DFT results

According to linear response in PBEsol, In1 La2 Th1 [P4/mmm] has a λ of 1.39.
According to PBE, Ga2 In1 Lu1 [P4/mmm] has a V/N of 20.7 Å^3/atom.